Simulation summary

* KMgCuSe2 [P2/c, No. 13]: PET-OMat-S (machine-learned potential) lowest zone-center optical phonon frequency (negative if imaginary) -42.42 cm⁻¹
* Sn3S5Te [P3m1, No. 156]: r²SCAN+rVV10 lowest zone-center optical phonon frequency (negative if imaginary) 18.18 cm⁻¹
* Cu2MgSiO4 [C2/m, No. 12]: r²SCAN+D3(BJ) lowest zone-center optical phonon frequency (negative if imaginary) 115.3 cm⁻¹, one-third of the trace of the high-frequency dielectric tensor 5.296, n_∞ (orientational average) 2.301
* Rb2PdF5 [P4/mmm, No. 123], at p = 2.5 GPa: GGA-PBEsol lowest zone-center optical phonon frequency (negative if imaginary) 66.88 cm⁻¹